With r²SCAN ΔSCF on r²SCAN+rVV10 geometries, we obtain for a surface Zr atom (bonded to 6 O and H; 1.1 Å below the adsorbate-free surface's top heavy atom) beside intact adsorbed SiH2(NEt2)2 on bare monoclinic ZrO2(-111) (coverage 0.75 per nm²) (remark: its lab check passed, but had no case like this; less sure for a transition metal in a compound) an EB(Zr 3d5/2) − EB(substrate Zr 3d5/2) of 0.06 eV, an initial-state component of the Zr 3d5/2 binding energy shift with respect to the substrate line of 0.06 eV and a Zr 3d5/2 core-level shift from the substrate line (final-state part only) of 0.00 eV.